According to r2SCAN meta-GGA, N3Ti4 (#139) has an a-axis lattice constant of 4.208 Å, a unit-cell edge length c of 8.498 Å, a density ρ of 5.153 g/cm^3, a nearest-neighbor distance averaged over all atoms of 2.060 Å and a shortest interatomic distance d_min of 1.998 Å.
According to AM05, NiPt2Te6 (#162) has an average volume per atom of 24 A^3/atom.
According to PET-OMat-S (machine-learned potential), V2MnSi6 (C222) has an average volume per atom of 12 A^3/atom.
At the r2SCAN-L level, CaPd4P2 (P42/mnm) shows a density of states within about 0.4 eV of the Fermi energy of 0.529 states/eV per atom.
According to DFT-LDA, a neutral Ta-on-W antisite (14-fold site) in Ta2W3Mo2 (C2/m) (28-atom cell) has a density of states within about 0.4 eV of the Fermi energy of 0.570 states/eV per atom.
At the HSE06 hybrid DFT level, Fe8N (#139) shows a theoretical VBM–CBM gap of 0.0 eV.
According to AM05, Ge2MgSrZn(1 0 0) surface (#119) (4.4 Å thick layer) has a workfunction of 2.2 eV.
At the r2SCAN meta-GGA level, Hf2IrSi2(1 0 0) surface (#71) (5.6 Å thick layer) shows a nearest-neighbor distance averaged over all atoms of 2.510 Å, a height difference between the highest and lowest nuclei in the film of 3.919 Å and a shortest interatomic distance d_min of 2.318 Å.
At the PET-MAD-S 1.6+D3(BJ) (machine-learned potential) level, PtS6Se2 (#12) shows a maximum phonon frequency at Γ (simulation cell) of 353.6 cm⁻¹.
According to HSE06 hybrid DFT, Bi substituting for Pb (next to 3 S and 3 Se) in Pb4S2SeTe (R-3m) (1 in 16) (remark: doubtful: it includes the strain energy of another functional's geometry) has a substitution energy of 1.2 eV.
According to DFT (PBEsol), Ir8Nb(1 1 0) surface (#139) (17.4 Å thick layer) has a surface energy γ of 3.2 J m-2.
According to SCAN, a Sn substitutional on Fe (Sn_Fe) in Al3Fe2Si (#227) (1-in-8 replacement) has a density of states within about 0.4 eV of the Fermi energy of 0.471 states/eV per atom.